DFT results

| compound | space group | case | functional | remark | θ_CW (fit to energies of magnetic configurations) [K] | experimental value |
|---|---|---|---|---|---|---|
| Mn3O4 | I41/amd | transition: Néel | r2SCAN+U fit to orders | - | -231 | Curie-Weiss temperature = -564 K (hausmannite, approximate Curie-Weiss fit at high temperature) |
| CoFe10Mg4O20 | I4_1/a, No. 88 | transition: Curie | r2SCAN+U fit to orders | from a doubtful fit | -41 | - |